Calculated properties

Within a symmetry test for piezoelectricity, K2NaSbSeS3 in Pnma, orthorhombic is found to have a largest harvesting figure e31,f²/ε of 0.0 GPa, a hydrostatic piezoelectric coefficient of 0.0 pC/N, a largest piezoelectric shear coefficient of 0.0 pC/N and a largest coupling of a shear thickness vibration of 0.0 %.

Within a symmetry test for piezoelectricity, Ba3HfTi2O9 in P-3m1 is found to have a largest harvesting figure e31,f²/ε of 0.0 GPa, a hydrostatic piezoelectric coefficient of 0.0 pC/N, a largest piezoelectric shear coefficient of 0.0 pC/N and a largest coupling of a shear thickness vibration of 0.0 %.

SrZnO2 in Cmcm was studied in a symmetry test for piezoelectricity, where its largest harvesting figure e31,f²/ε equals 0.0 GPa, its hydrostatic piezoelectric coefficient equals 0.0 pC/N, its largest piezoelectric shear coefficient equals 0.0 pC/N and its largest coupling of a shear thickness vibration equals 0.0 %.

orthorhombic yttrium orthoferrite in Pnma, orthorhombic was studied in a symmetry test for piezoelectricity, where its largest harvesting figure e31,f²/ε equals 0.0 GPa, its hydrostatic piezoelectric coefficient equals 0.0 pC/N, its largest piezoelectric shear coefficient equals 0.0 pC/N and its largest coupling of a shear thickness vibration equals 0.0 %.

Within a symmetry test for piezoelectricity, Ba3Zn7O10 in Pnnm is found to have a largest harvesting figure e31,f²/ε of 0.0 GPa, a hydrostatic piezoelectric coefficient of 0.0 pC/N, a largest piezoelectric shear coefficient of 0.0 pC/N and a largest coupling of a shear thickness vibration of 0.0 %.

ordered NaSn0.5Ge0.5I1.5Br1.5 in P21/m, monoclinic was studied in a symmetry test for piezoelectricity, where its largest harvesting figure e31,f²/ε equals 0.0 GPa, its hydrostatic piezoelectric coefficient equals 0.0 pC/N, its largest piezoelectric shear coefficient equals 0.0 pC/N and its largest coupling of a shear thickness vibration equals 0.0 %.

Na2W2O7 in Cmce was studied in a symmetry test for piezoelectricity, where its largest harvesting figure e31,f²/ε equals 0.0 GPa, its hydrostatic piezoelectric coefficient equals 0.0 pC/N, its largest piezoelectric shear coefficient equals 0.0 pC/N and its largest coupling of a shear thickness vibration equals 0.0 %.